With optB86b-vdW, we obtain for untwisted double-layer MoSe₂ with staggered AbA BcB stacking order (compressed along the stacking direction at 8 GPa, stacking written bottom first, anions in caps) (remark: not checked against measurements) a calculated energy gap of 0.68 eV. Calculations on a Cl atom (in Cl3Hf; bonded to Hf; one of 3 alike) of the adsorbed product of the step O-H* + HfCl4 → O-HfCl3* + HCl on hydroxylated bixbyite In2O3(111), with 3.4 bridging OH per nm² (coverage 0.56 per nm²) with r²SCAN ΔSCF on r²SCAN+rVV10 geometries (remark: not checked against measurements; the product may have lower forms) yield a Cl 2p3/2 binding energy shift relative to Cl bonded to Hf in gas-phase HfCl₄ of -3.02 eV, an initial-state term of ΔEB(Cl 2p3/2) relative to Cl attached to Hf in HfCl₄ gas of -2.07 eV and a Cl 2p3/2 core-level shift minus its initial-state part, relative to Cl bonded to Hf in gas-phase HfCl₄ of -0.95 eV.